Calculated properties

r²SCAN run on KTlBiF₆ (Pmmm), (1 0 1) surface finished: surface energy = 0.2 J/m²
PBEsol run on ZrNb₂N₂ (P6₃/mmc), (20-21) surface finished: surface energy = 2.4 J/m²
r²SCAN run on CuOsO3 (R-3c), (01-18) surface finished: surface energy = 1.1 J/m²
r²SCAN run on Ta6C5 (C2/m), (131) surface finished: surface energy = 1.9 J/m²
r2SCAN+rVV10 run on Mg₂Al₂Se₅ (P-3m1), (0001) surface finished: surface energy = 0.1 J/m²
r²SCAN run on ZnZrN₂ (R-3m), (0001) surface finished: surface energy = 1.3 J/m²
r2SCAN+rVV10 run on Bi₂Mg₁₀Te₇ (P2₁), (1 0 0) surface finished: surface energy = 0.4 J/m²
r²SCAN run on BaB₂C₂ (I4/mcm), (0 0 1) surface finished: surface energy = 0.9 J/m²
r²SCAN run on FeCoAl₂ (Imma), (1 0 1) surface finished: surface energy = 2.1 J/m²
r²SCAN run on Mn3Al (I4/mmm), (112) surface finished: surface energy = 1.7 J/m²
r²SCAN run on TiTaCo₆ (Fm-3m), (1 0 0) surface finished: surface energy = 2.5 J/m²
r²SCAN run on Ti₂W₈Mn₅ (P4₂/mnm), (1 0 0) surface finished: surface energy = 3.0 J/m²